Computed values

Q: What does TASK give for near-interface oxygen vacancy in a-Al2O3/a-InGa3Zn2O8 (1.1 Å into the amorphous InGa3Zn2O8 from interface 1) (remark: one site in one model; one charge is only metastable; the glass itself may hold the carrier; a lower structure may be missing; the same calculation in HSE06 missed its lab check)?
A: The (+2/0) charge transition level above the a-InGa3Zn2O8 VBM is 2.79 eV.